Calculated properties

CrP$_{2}$Se$_{6}$ (space group R3, rhombohedral), T = 300 K
functional: r2SCAN+rVV10
median speed of heat-carrying phonons along the highest-κ direction: 1.6 km s⁻¹
median lifetime of the phonons responsible for heat conduction along the easiest heat-flow direction: 17 ps

MgSnF6 (space group R-3), electrons
functional: HSE06+SOC
(PF/τ)_max (300 K): 3.3 ×10¹⁰ W/(m K² s)
(PF/τ)_max (600 K): 9.2 ×10¹⁰ W/(m K² s)
(PF/τ)_max (900 K): 16 ×10¹⁰ W/(m K² s)

MgRuIrO6 (space group P-31c)
functional: r²SCAN
single-axis rms displacement u$_{rms}$ (Mg, 298 K): 0.067 angstrom
single-axis rms displacement u$_{rms}$ (Ru, 298 K): 0.049 angstrom
single-axis rms displacement u$_{rms}$ (Ir, 298 K): 0.047 angstrom
single-axis rms displacement u$_{rms}$ (O, 298 K): 0.068 angstrom

Ga$_{2}$MgTe$_{3}$Se (space group P1, triclinic)
functional: r²SCAN
refractive index n for polarisation along θ = 71° from z, φ = −61° from x: 2.654
refractive index n for polarisation along θ = 85° from z, φ = 30° from x: 2.702
refractive index n for polarisation along θ = 20° from z, φ = 134° from x: 2.766